First-principles data

At the HSE06 on r2SCAN geometries level, the 30° Shockley partial in ZnSe (space group F-43m) (Burgers vector 1/6⟨112⟩, line along ⟨110⟩, glide plane (111), lowest core structure found, dipole array with cores 19 Å apart) (remark: not checked against measurements) shows a line energy (core, elastic and stacking fault parts, mean of the Se and Zn cores) of 0.299 eV/Å.